compound & space group & case & method & result \\
\hline
WTi₂C₂Si & P3m1, No. 156 & - & DFT (r2SCAN) & unit-cell parameter a 3.059 Å; c-axis length 17.68 Å \\
Sc₂HfCu & P4/mmm, No. 123 & - & DFT (r2SCAN) & unit-cell parameter a 3.170 Å; c-axis length 7.992 Å; ρ_calc 6.862 g cm⁻³; mean nearest-neighbour distance 2.900 Å; smallest interatomic separation 2.810 Å \\
RuIn2 & P4/mmm & - & DFT (r2SCAN) & unit-cell parameter a 4.555 Å; c-axis length 3.044 Å \\
Pd₃Te₂ & Cmcm, No. 63 & platinum dopant on a palladium site (Pt_Pd) (9-fold site), 8.33% Pt doping & DFT (r2SCAN) & unit-cell parameter a 3.899 Å; lattice parameter b 12.77 Å; c-axis length 7.972 Å; avg. dopant–NN distance (9 neighbors) 2.859 Å; atomic volume change ΔΩ/Ω_0 0.071 % \\
Hf₂NiAl₃ & P6₃/mmc, No. 194 & molybdenum dopant on a hafnium site (Mo_Hf), sublattice concentration 1/12 & DFT (r2SCAN) & unit-cell parameter a 5.204 Å; c-axis length 8.111 Å; avg. dopant–NN distance (16 neighbors) 3.009 Å; atomic volume change ΔΩ/Ω_0 -1.323 % \\
ScTeS & Cmcm, No. 63 & - & DFT (r2SCAN) & unit-cell parameter a 3.979 Å; lattice parameter b 14.54 Å; c-axis length 5.278 Å \\
In3Ga3Al2As8 & Cm & Er substituting for Al (site 1 of 2), 1 in 6 & DFT (PBEsol) & unit-cell parameter a 7.176 Å; lattice parameter b 4.143 Å; c-axis length 27.15 Å; avg. dopant–NN distance (4 neighbors) 2.753 Å; atomic volume change ΔΩ/Ω_0 1.533 % \\
Co₅NiGa₆ & - & (010) slab, t_film ≈ 12 Å, surface ∥ parent {110}_cubic & DFT (PBEsol) & unit-cell parameter a 4.016 Å; lattice parameter b 5.727 Å; mean nearest-neighbour distance 2.424 Å; separation of the outermost nuclei along the surface normal 10.46 Å \\
defect antifluorite Li₆CoO₄ & - & manganese dopant on a lithium site (Mn_Li) (site 2 of 2), 8.33% Mn doping & hybrid DFT (HSE06) & unit-cell parameter a 6.596 Å; c-axis length 4.618 Å; avg. dopant–NN distance (4 neighbors) 2.173 Å; atomic volume change ΔΩ/Ω_0 3.104 % \\
Ta₅W₅Mo₂ & C2/m, No. 12 & - & DFT (r2SCAN) & unit-cell parameter a 9.667 Å; lattice parameter b 4.530 Å; c-axis length 9.632 Å \\
SbSe₂ & - & silicon dopant on an antimony site (Si_Sb) in a sheet, sublattice concentration 1/12 & DFT (r2SCAN) & unit-cell parameter a 3.841 Å; separation of the outermost nuclei along the surface normal 3.311 Å; avg. dopant–NN distance (6 neighbors) 2.473 Å; per-atom area change ΔA/A_0 -1.032 % \\
CdZn₆S₇ & R3m, No. 160 & phosphorus dopant on a sulfur site (P_S) (site 4 of 7), sublattice concentration 1/21 & DFT (r2SCAN) & unit-cell parameter a 3.848 Å; c-axis length 66.65 Å; avg. dopant–NN distance (4 neighbors) 2.314 Å; atomic volume change ΔΩ/Ω_0 0.097 % \\
CaY₂Cu₂Al₇ & C2/m, No. 12 & - & DFT (r2SCAN) & unit-cell parameter a 9.550 Å; lattice parameter b 5.514 Å; c-axis length 9.035 Å \\
TaNbInC & P6̄m2, No. 187 & tungsten dopant on a tantalum site (W_Ta), sublattice concentration 1/8 & DFT (r2SCAN) & unit-cell parameter a 3.161 Å; c-axis length 14.41 Å; avg. dopant–NN distance (3 neighbors) 2.148 Å; atomic volume change ΔΩ/Ω_0 -0.542 % \\
ordered WS₁.₄Se₀.₆ & - & freestanding sheet & DFT (PBEsol) & unit-cell parameter a 3.184 Å; lattice parameter b 27.51 Å; separation of the outermost nuclei along the surface normal 3.470 Å \\
V₄SO₇ & Imm2, No. 44 & intermediate pair configuration & DFT (PBEsol) & unit-cell parameter a 6.286 Å; lattice parameter b 11.43 Å; c-axis length 7.297 Å; shortest S···S pair distance d_min 3.162 Å \\